Computed values

Task: estimate the ωB97M-V//ωB97X-D3(BJ) result for gaseous Mo(acac)⁻ (quintet, anion of: (acetylacetonato)molybdenum) (remark: a ground state's spin is unsure; spin-contaminated).
Answer: spin-state splitting Eel(septet) − Eel(quintet) -0.02 eV